DFT results

* V_O defect in the vicinity of the interface between a-Al2O3 and the (001) surface of SnO, distance to interface 2 = 6.1 Å, in a-Al2O3, Al coordination number 3: HISS (remark: one site in one model; shallow levels aren't counted; a lower structure may be missing) stable charge from the valence band maximum to the conduction band minimum of SnO 2 e